Calculated properties

According to LDA, BaSr2CaSe4 in Cmmm (+1.5% biaxial strain in the (010) plane) has a strain energy of 4.526 meV per atom and an average in-plane stress (σxx + σyy)/2 (tensile > 0) of 1.756 GPa. At the SCAN+rVV10 level, BiSeO in I4/mmm, #139 (uniaxially strained by +1% along [001]) shows a strain energy of 0.535 meV per atom and a σ (uniaxial, tension positive) of 0.978 GPa.